| compound | symmetry | case | functional | remark | result |
|---|---|---|---|---|---|
| rutile SnO$_{2}$ | - | substitutional fluorine impurity at the oxygen site ($\mathrm{F_{O}}$) | r2SCAN with HSE06 band edges | further charges may be stable | (+/0) level relative to the valence band maximum 2.81 eV |
| LaAs$_{2}$ | P2$_{1}$/c | substitutional germanium impurity at the arsenic site ($\mathrm{Ge_{As}}$), 4e site (0.28, 0.62, 0.45) | DD-RSH-CAM | - | (0/−) level relative to the valence band maximum 0.07 eV; (0/−) level's depth below the conduction band minimum 0.18 eV |
| BaSbO$_{2}$Cl | Cmcm | substitutional iron impurity at the antimony site ($\mathrm{Fe_{Sb}}$) | r2SCAN with HSE06 band edges | - | (+/0) level relative to the valence band maximum 0.44 eV |
| ordered Ca$_{3}$SbAs$_{0.5}$P$_{0.5}$ | P2$_{1}$/c | vacant antimony site ($\mathrm{Va_{Sb}}$) | DD-RSH-CAM | - | (3+/2+) level relative to the valence band maximum 0.54 eV; (3+/2+) level's depth below the conduction band minimum 1.34 eV; (2+/+) level relative to the valence band maximum 0.91 eV; (2+/+) level's depth below the conduction band minimum 0.97 eV; (+/0) level relative to the valence band maximum 1.72 eV; (+/0) level's depth below the conduction band minimum 0.17 eV |
| Sr$_{3}$B$_{6}$O$_{11}$F$_{2}$ | P2$_{1}$ | oxygen on the fluorine site ($\mathrm{O_{F}}$), Wyck. 2a, frac. coords. 0.34 0.44 0.9 | hybrid DFT (HSE06) | - | (0/−) level relative to the valence band maximum 2.09 eV; (0/−) level's depth below the conduction band minimum 5.15 eV |
| Sc$_{4}$C$_{3}$ | I$\bar{4}$3d | substitutional aluminum impurity at the carbon site ($\mathrm{Al_{C}}$) | DD-RSH-CAM | - | (0/−) level relative to the valence band maximum 0.05 eV; (0/−) level's depth below the conduction band minimum 0.81 eV |
| CuNbO$_{3}$ | P2$_{1}$/c | substitutional fluorine impurity at the oxygen site ($\mathrm{F_{O}}$), 4e site (0.25, 0.62, 0.01) | r2SCAN with HSE06 band edges | further charges may be stable | (+/0) level relative to the valence band maximum 1.81 eV |
| Li2ScIO6 | R3 | Sc vacancy | hybrid DFT (HSE06) | - | (0/3−) level relative to the valence band maximum 1.58 eV; (0/3−) level's depth below the conduction band minimum 3.09 eV |
| zinc-blende BP | F-43m | interstitial P | hybrid DFT (HSE06) | - | (+/0) level relative to the valence band maximum 0.57 eV; (+/0) level's depth below the conduction band minimum 1.39 eV; (0/−) level relative to the valence band maximum 1.15 eV; (0/−) level's depth below the conduction band minimum 0.81 eV |
| monoclinic ZrO2 | P21/c | N on O's site next to Sr on Zr's site | PBE0 | - | (3+/2+) level relative to the valence band maximum 1.64 eV; (−/3−) level relative to the valence band maximum 3.00 eV |
| SrWON$_{2}$ | P1 | substitutional manganese impurity at the tungsten site ($\mathrm{Mn_{W}}$), Wyck. 1a, frac. coords. 0.1 0.16 0.61 | r2SCAN with HSE06 band edges | further charges may be stable | (+/−) level relative to the valence band maximum 0.48 eV |
| BaY$_{2}$Si$_{2}$O$_{7}$F$_{2}$ | P$\bar{1}$ | substitutional lanthanum impurity at the barium site ($\mathrm{La_{Ba}}$) | r2SCAN with HSE06 band edges | - | (2−/3−) level relative to the valence band maximum 6.88 eV; (2−/3−) level's depth below the conduction band minimum 0.05 eV |